First-principles data

* ScTaRuFe [F-43m, no. 216], (110) face, 8.7 Å film: LDA (remark: doubtful: it includes the strain energy of another functional's geometry) E_surf 2.58 J m⁻²
* TaW2Mo2 [R-3m, no. 166], (0001) face, 13.7 Å film: vdW-DF-cx (remark: doubtful: it includes the strain energy of another functional's geometry) E_surf 3.66 J m⁻²
* Hf6CoPd2 [Amm2, no. 38], (010) face, 20.6 Å film: GGA-PBEsol E_surf 1.65 J m⁻²
* Sc5GaTe4 [I4/m, no. 87], (110) face, 12.9 Å film: MACE-MPA-0 (machine-learned potential) E_surf 0.51 J m⁻²
* Co4PtNi4 [I4/mmm, no. 139], (110) face, 5.3 Å film: EAM (force field) E_surf 2.05 J m⁻²
* CaCuAs [P-6m2, no. 187], (11-20) face, 8.1 Å film: SevenNet-0 (machine-learned potential) E_surf 0.82 J m⁻²
* Ta2Ni3 [P4/nmm, no. 129], (100) face, 6.3 Å film: HSE (remark: doubtful: it includes the strain energy of another functional's geometry) E_surf 3.13 J m⁻²
* ordered In0.4Al0.6P0.8Sb0.2 [Cm, no. 8], (010) face, 4.1 Å film: r²SCAN E_surf 0.60 J m⁻²